Calculated properties

When Ir_Si in 3C-carborundum (defects of charge +1, ignoring scattering from mobile carriers) is calculated with r²SCAN + T-matrix and Boltzmann transport (remark: this method missed its lab check on dopants that give free carriers; the defect's scattering is probably a little low; rough, as it's largely extrapolated to long waves), the lattice thermal conductivity at 300 K for a defect concentration of 1 × 10²¹ cm⁻³ is 47.7 W m⁻¹ K⁻¹.